Computed values

| crystal | symmetry | case | experimental value | functional | computed energy band gap [eV] |
|---|---|---|---|---|---|
| ZnSiN2 (zinc silicon nitride) | R3m, rhombohedral | +1.5% biaxial strain in the (0001) plane, other dimensions held | - | rSCAN | 0.84 |
| ordered Cd0.2Mg0.8Se | I-4m2, tetragonal | - | - | PBE+D3(BJ) | 1.86 |
| SnHfS4 | P-3m1, trigonal | - | - | PBE+D3(BJ) | 0.91 |
| VScSi2 | Pmma, orthorhombic | at 7.5 GPa | - | PBE | 0.00 |
| Ti2LaKO6 | Fm-3m, cubic | on the lattice of KLaHf2O6 | - | HSEsol | 2.75 |
| fluorite cadmium(II) fluoride | - | - | band gap 8.0 eV (approximate value) | GW (G₀W₀@PBE) | 5.60 |
| Y2O3 | P-3m1 | on the lattice of La2O3 | unstrained Y2O3 (Ia-3): band gap 5.6 eV (approximate value) | HSE06@PBE | 4.88 |
| Al4GaInN6 | Cm, monoclinic | -1.6% biaxial strain in the (100) plane | - | HSE06@PBE | 3.74 |
| ordered Sn0.75Si0.25Se2 | P-3m1, trigonal | -0.75% biaxial strain in the (0001) plane | - | PBE+D3(BJ) | 0.29 |
| YTaO4 (yttrium tantalate) | P-4m2, tetragonal | - | YTaO4 (phase not stated): optical gap 5.2 eV (luminescence excitation spectrum) | GW (G₀W₀@LDA) | 4.02 |
| V3Ta2Si | P6_3/mmc, hexagonal | +1.5% biaxial strain in the (0001) plane | - | PBE | 0.00 |
| MoO3 (molybdic oxide) | - | sheet | - | HSE06 | 3.22 |
| ordered NiGe0.5Si0.5 | P2_1/m, monoclinic | -2.4% uniaxial strain along [100] | - | PBEsol | 0.00 |
| Ni2Co2RuSi10 | I4mm, tetragonal | at 4 GPa | - | PBE | 0.00 |
| TiSi2O6 | C2, monoclinic | +1.5% biaxial strain in the (001) plane | - | LDA+U | 4.22 |
| Mg2SnSiN4 | I-4 | -0.8% uniaxial strain along [001] | - | PBE | 2.02 |
| RuNiAl2 | P4/mmm | -1% biaxial strain in the (001) plane | - | r²SCAN | 0.00 |
| InSc2N3 | P-3m1, trigonal | - | - | MS2 | 1.37 |
| TiSi3O8 | R3m, rhombohedral | at 1.5 GPa | - | PBE | 4.23 |
| Hf2Zr3O10 | C2/m | +3% shear strain between [001] and [010] | - | PBEsol | 3.44 |
| Si2CN4 | Aea2 | - | - | HSE06@PBE | 5.74 |
| Mn4NiZn5 | Cmmm | - | - | PBE | 0.00 |
| HfCdCl6 | R-3m, rhombohedral | - | - | LDA (VWN) | 3.56 |
| Hf2Na2O5 | P4/mmm, tetragonal | - | - | RPBE | 2.14 |
| SnMn2S4 | Cmmm, orthorhombic | +2.4% biaxial strain in the (001) plane | - | r²SCAN | 0.50 |
| willemite-II silicon nitride | - | +1% biaxial strain in the (001) plane | unstrained Si3N4 (amorphous): band gap 5.0 eV (approximate value) | PBEsol | 3.85 |
| defect chalcopyrite zinc indium selenide | - | - | band gap 1.82 eV (defect chalcopyrite, 298 K) | HSE06@PBE | 1.70 |
| SnO2 (stannic oxide) | P6_222, hexagonal | - | SnO2 (P42/mnm): band gap 3.54 eV | HSE06@PBE | 3.66 |
| Zn2As2O7 (zinc pyroarsenate) | C2/m, monoclinic | on the lattice of Cd2As2O7 | - | PBE+U | 1.27 |
| HfO2 (hafnium dioxide) | P4_2/nmc, tetragonal | -1.2% biaxial strain in the (001) plane | unstrained HfO2 (phase not stated): band gap 5.93 eV | GW (G₀W₀@LDA) | 6.49 |
| Ta2LaKO6 | P4/mmm, tetragonal | - | - | WC | 0.00 |
| PbSi2N4 | Cc, monoclinic | - | - | PBE+D3 | 0.74 |